A Zn substitutional on Ir in IrNi6Cu [P4/mmm] (site fraction 1/4) was studied in DFT (r2SCAN), where its a-axis length equals 3.551 Å, its lattice constant c equals 7.044 Å, its ⟨dNN⟩ (dopant site, 12-fold coordination) equals 2.511 Å and its change in average atomic volume equals -0.707 %. Within DFT (r2SCAN), TiAg2F8 [P-3m1] is found to have an a-axis length of 6.534 Å, a lattice constant c of 4.144 Å, a mass per unit volume of 4.505 g/cm^3, a ⟨dNN⟩ of 1.946 Å and an average nearest-neighbor distance around Ag (CN = 5) of 2.150 Å. Within DFT (PBEsol), ordered Cd0.6Zn0.4Se0.2Te0.8 [Cm] is found to have an a-axis length of 7.629 Å, a b of 4.419 Å, a lattice constant c of 18.24 Å, a mass per unit volume of 5.766 g/cm^3, a ⟨dNN⟩ of 2.652 Å and an average nearest-neighbor distance around Te (CN = 4) of 2.718 Å. Within DFT (r2SCAN), AgCuAl2Se4 [Amm2] is found to have an a-axis length of 3.933 Å, a b of 7.928 Å, a lattice constant c of 11.84 Å, a mass per unit volume of 4.869 g/cm^3, a ⟨dNN⟩ of 2.432 Å and an average nearest-neighbor distance around Al (CN = 4) of 2.421 Å.